Simulation summary

ZrC (zirconium carbide) in Fm-3m, O bound to the C vacancy, O next to 6 Zr
functional: r²SCAN
shortest O-Zr interatomic distance: 2.40 Å
off-center displacement of O from the vacancy at the nearest ideal C site: 0.00 Å